DFT results

Task: estimate the DFT-PBEsol result for a neutral missing Ru atom in LiRuIn2 (Fm-3m, #225) (32-atom cell, from the pure elements).
Answer: defect formation energy -0.19 eV

Task: estimate the DFT-PBEsol result for a neutral vacancy in face-centered cubic iridium (27-atom cell, from the pure elements) (remark: doubtful: it includes the strain energy of another functional's geometry).
Answer: defect formation energy 2.78 eV
As measured, Ir (Fm-3m) has a vacancy formation energy of 1.97 eV.